DFT results

r²SCAN+rVV10 gives the reaction N-H* + Zr(MeCp)2Me(OMe) → N-Zr(MeCp)2(OMe)* + CH4 (first ligand exchange) on β-Si3N4(0001) surface with 6.0 NH2/nm² and 6.0 NH/nm² (cell area 1.50 nm²) a calculated electronic gap of the thin slab model with its surface states following the reaction and release of any volatile product of 3.18 eV.
HSE06-D3(BJ)//r²SCAN+rVV10 gives the etch step (*Si)SiH3 + *Si-H → *Si-*Si + SiH4(g) (SiH4 leaving, with a neighbour's H; once the site has reacted with 2 H2) on H-terminated Si(110) (one H per surface Si atom) (cell area 1.25 nm²) (remark: its k-points omit Γ, so the gap may be too wide; the saddle covers only part of the step) a calculated electronic gap of the thin slab model at the TS geometry, counting surface states of 1.28 eV.
HSE06-D3(BJ)//r²SCAN+rVV10 gives the reaction O-AlMeCl* + H → O-AlCl* + CH4 (ligand's removal by a hydrogen atom; following O-H* + AlMe2Cl → O-AlMeCl* + CH4; the grafted Al is bonded to one O and one OH of the surface) on α-cristobalite SiO2(101) at a hydroxyl coverage of 4.9 nm⁻² (one OH per silanol Si) (cell area 1.63 nm²) a calculated electronic gap of the thin slab model with its surface states prior to the reaction step of 6.39 eV, a vacuum-aligned highest occupied eigenvalue of the initial slab of -7.99 eV, a lowest unoccupied orbital energy of the unreacted slab on the vacuum scale of -1.60 eV, a calculated E_gap (thin slab, incl. surface states, TS) of 2.10 eV, a calculated electronic gap of the thin slab model with its surface states following the reaction and release of any volatile product of 2.74 eV and an ε_HOMO of the product slab relative to the vacuum level after removal of any volatile product of -5.38 eV.
HSE06-D3(BJ)//r²SCAN+rVV10 gives the etch step *In + *OH + HF(g) + HF(g) → *In-F + HF(g) + H2O(g) (HF turning OH into H2O, with a second HF as the proton's relay) on hydroxylated bixbyite In2O3(111), with 3.4 bridging OH per nm² (1.78 nm² cell) (remark: the saddle covers only a later part of the step; the saddle may be that of another motion) a calculated electronic gap of the thin slab model at the TS geometry, counting surface states of 2.71 eV.